First-principles data

CuPtF6 (R-3, #148), Bi substituting for Pt, 1 in 4 by PBEsol+DMFT -> highest long-lived on-site d-electron moment in the paramagnetic (PM) phase 0.948 Bohr magnetons, largest instantaneous d-shell magnetic moment 0.989 Bohr magnetons
TaCo2In (Fm-3m), (110) surface, 8.6 Å film by PBEsol+DMFT -> highest long-lived on-site d-electron moment in the paramagnetic (PM) phase 0.357 Bohr magnetons, largest instantaneous d-shell magnetic moment 1.488 Bohr magnetons, quasiparticle mass enhancement factor m*/mb 1.553
L12 CoPt3, (1 1 1) slab, 11.1 Å film by PBEsol+DMFT -> highest long-lived on-site d-electron moment in the paramagnetic (PM) phase 1.858 Bohr magnetons, largest instantaneous d-shell magnetic moment 2.020 Bohr magnetons
chalcopyrite ZnSnAs2 (I-42d), Mn substituting for Sn, 1 in 10 by PBEsol+DMFT -> highest long-lived on-site d-electron moment in the paramagnetic (PM) phase 3.877 Bohr magnetons, largest instantaneous d-shell magnetic moment 4.047 Bohr magnetons
CoAgCu3 (I4mm, #107) by PBEsol+DMFT -> highest long-lived on-site d-electron moment in the paramagnetic (PM) phase 1.296 Bohr magnetons, largest instantaneous d-shell magnetic moment 1.709 Bohr magnetons
IrCo (R3m) by PBEsol+DMFT (remark: not the ground state) -> highest long-lived on-site d-electron moment in the paramagnetic (PM) phase 0.837 Bohr magnetons, largest instantaneous d-shell magnetic moment 1.650 Bohr magnetons
FePtMn3Ni3 (Pm, #6) by PBEsol+DMFT -> highest long-lived on-site d-electron moment in the paramagnetic (PM) phase 3.387 Bohr magnetons, largest instantaneous d-shell magnetic moment 3.585 Bohr magnetons
Fe3Ni4Ga (I4/mmm, #139) by PBEsol+DMFT -> highest long-lived on-site d-electron moment in the paramagnetic (PM) phase 2.142 Bohr magnetons, largest instantaneous d-shell magnetic moment 2.531 Bohr magnetons
MgTi2Nb (P4/mmm, #123), Hf substituting for Ti, 1 in 16 by PBEsol+DMFT -> highest long-lived on-site d-electron moment in the paramagnetic (PM) phase 0.244 Bohr magnetons, largest instantaneous d-shell magnetic moment 1.766 Bohr magnetons
alpha-Sr2VO4 (I4/mmm), Na substituting for Sr, 1 in 10 by PBEsol+DMFT -> highest long-lived on-site d-electron moment in the paramagnetic (PM) phase 0.646 Bohr magnetons, largest instantaneous d-shell magnetic moment 1.573 Bohr magnetons
PtNiSb4 (P2/m, #10) by PBEsol+DMFT -> highest long-lived on-site d-electron moment in the paramagnetic (PM) phase 0.052 Bohr magnetons, largest instantaneous d-shell magnetic moment 0.987 Bohr magnetons
CoI2O6 (P2_1, #4) by PBEsol+DMFT -> highest long-lived on-site d-electron moment in the paramagnetic (PM) phase 2.872 Bohr magnetons, largest instantaneous d-shell magnetic moment 2.897 Bohr magnetons
ScCoP (Pnma, #62), neutral Co vacancy, 24-atom cell by PBEsol+DMFT -> highest long-lived on-site d-electron moment in the paramagnetic (PM) phase 0.300 Bohr magnetons, largest instantaneous d-shell magnetic moment 1.401 Bohr magnetons
Mo2CuAl9 (P312, #149) by PBEsol+DMFT -> highest long-lived on-site d-electron moment in the paramagnetic (PM) phase 0.379 Bohr magnetons, largest instantaneous d-shell magnetic moment 1.781 Bohr magnetons
FePt2 (I4/mmm, #139), (0 0 1) slab, 17.0 Å film by PBEsol+DMFT -> highest long-lived on-site d-electron moment in the paramagnetic (PM) phase 2.695 Bohr magnetons, largest instantaneous d-shell magnetic moment 2.899 Bohr magnetons
FeIr4 (C2/m), Al substituting for Fe, 1 in 6 by PBEsol+DMFT -> highest long-lived on-site d-electron moment in the paramagnetic (PM) phase 1.767 Bohr magnetons, largest instantaneous d-shell magnetic moment 2.388 Bohr magnetons
MoPt3 (P4/mmm), neutral Pt-on-Mo antisite, 36-atom cell by PBEsol+DMFT -> highest long-lived on-site d-electron moment in the paramagnetic (PM) phase 0.144 Bohr magnetons, largest instantaneous d-shell magnetic moment 1.775 Bohr magnetons
Fe3CoPtNi3 (Fmmm, #69) by PBEsol+DMFT -> highest long-lived on-site d-electron moment in the paramagnetic (PM) phase 2.343 Bohr magnetons, largest instantaneous d-shell magnetic moment 2.648 Bohr magnetons
Fe5Co3B8 (Pm, #6) by PBEsol+DMFT -> highest long-lived on-site d-electron moment in the paramagnetic (PM) phase 1.001 Bohr magnetons, largest instantaneous d-shell magnetic moment 1.933 Bohr magnetons
AuNbS3 (P2_1/m, #11), nanosheet, 1 layer by PBEsol+DMFT -> highest long-lived on-site d-electron moment in the paramagnetic (PM) phase 0.055 Bohr magnetons, largest instantaneous d-shell magnetic moment 1.628 Bohr magnetons
Fe2NiP (I-4, #82), (1 1 0) slab, 12.5 Å film by PBEsol+DMFT -> highest long-lived on-site d-electron moment in the paramagnetic (PM) phase 2.202 Bohr magnetons, largest instantaneous d-shell magnetic moment 2.564 Bohr magnetons
V3S4 (P63/m), W substituting for V, 1 in 12 by PBEsol+DMFT -> highest long-lived on-site d-electron moment in the paramagnetic (PM) phase 0.418 Bohr magnetons, largest instantaneous d-shell magnetic moment 1.868 Bohr magnetons
Ni6AgS8 (R-3, #148), neutral S vacancy (next to 1 Ag and 3 Ni), 30-atom cell by PBEsol+DMFT -> highest long-lived on-site d-electron moment in the paramagnetic (PM) phase 0.191 Bohr magnetons, largest instantaneous d-shell magnetic moment 1.091 Bohr magnetons
CsRbMn2Br6 (P-6m2, #187) by PBEsol+DMFT (remark: not the ground state) -> highest long-lived on-site d-electron moment in the paramagnetic (PM) phase 4.860 Bohr magnetons, largest instantaneous d-shell magnetic moment 4.874 Bohr magnetons